First-principles data

transition-state theory on RPBE//r²SCAN+rVV10 gives the etch step (*O)3Si(CH3) + H2O(g) → (*O)2Si(CH3)(OH) + *OH (H2O breaking the Si-O back bond) on a-SiO2 with 4.1 Si-CH3 groups/nm² (at the silicon atom originally bound to oxygen at 1.61, 1.64 and 1.66 Å and to carbon at 1.84 Å, with the 1.66 Å bond being cleaved, 1.45 nm² slab model) (remark: r2SCAN+rVV10 missed its lab check on barriers; may include the release of crowding strain; one patch of a glass that a learned potential made; one site of one small amorphous model) a log10 reaction rate (s⁻¹ per free site, from gas, 1 Torr, 25 °C) of -22.2, a log10 reaction rate (s⁻¹ per free site, from gas, 1 Torr, 250 °C) of -11.6 and a log10 reaction rate (s⁻¹ per free site, from gas, 1 Torr, 600 °C) of -5.8. transition-state theory on RPBE//r²SCAN+rVV10 gives the reaction SiCl2(g) + Cl* → SiCl3* (insertion in a surface bond) at a surface Si atom on Cl-covered Si(001)-2×1 (2.36 nm² cell) (remark: not checked against measurements) a base-10 logarithm of the per-site rate (s⁻¹, per free site) of barrier crossing from the gas at 1 Torr and 400 °C of -7.0, a base-10 logarithm of the per-site rate (s⁻¹, per free site) of barrier crossing from the gas at 1 Torr and 600 °C of -5.1, a base-10 logarithm of the per-site rate (s⁻¹, per free site) of barrier crossing from the gas at 1 Torr and 800 °C of -3.8 and a base-10 logarithm of the per-site rate (s⁻¹, per free site) of barrier crossing from the gas at 1 Torr and 1000 °C of -2.9. transition-state theory on HSE06-D3(BJ)//r²SCAN+rVV10 with a CCSD(T) cluster correction gives the reaction Ge2H6(g) → GeH3* + GeH3* (dissociative adsorption; GeH3 goes to the Si atom and GeH3 to the Ge atom) at two bonded surface atoms (bare Si and bare Ge) on otherwise hydrogen-covered silicon (110) surface (periodic surface cell, 1.25 nm²) (remark: r2SCAN+rVV10 missed its lab check on barriers) a base-10 logarithm of the per-site rate (s⁻¹, per free site) of barrier crossing from the gas at 1 Torr and 400 °C of -0.1, a base-10 logarithm of the per-site rate (s⁻¹, per free site) of barrier crossing from the gas at 1 Torr and 600 °C of 0.3, a base-10 logarithm of the per-site rate (s⁻¹, per free site) of barrier crossing from the gas at 1 Torr and 800 °C of 0.6, a base-10 logarithm of the per-site rate (s⁻¹, per free site) of barrier crossing from the gas at 1 Torr and 1000 °C of 0.9, a log10 of the rate constant in s⁻¹ from the adsorbed state at 400 °C of 7.6 and a log10 of the rate constant in s⁻¹ from the adsorbed state at 600 °C of 8.7. transition-state theory on HSE06-D3(BJ)//r²SCAN+rVV10 predicts that the reaction H2(g) + Cl* → H* + HCl(g) (exchange with a surface group; the two bonds swap partners) at a surface Ge atom on Cl-covered Ge(001)-2×1 (periodic surface cell, 2.56 nm²) (remark: not checked against measurements) has a base-10 logarithm of the per-site rate (s⁻¹, per free site) of barrier crossing from the gas at 1 Torr and 300 °C of -10.7, a base-10 logarithm of the per-site rate (s⁻¹, per free site) of barrier crossing from the gas at 1 Torr and 400 °C of -8.5 and a base-10 logarithm of the per-site rate (s⁻¹, per free site) of barrier crossing from the gas at 1 Torr and 500 °C of -6.8.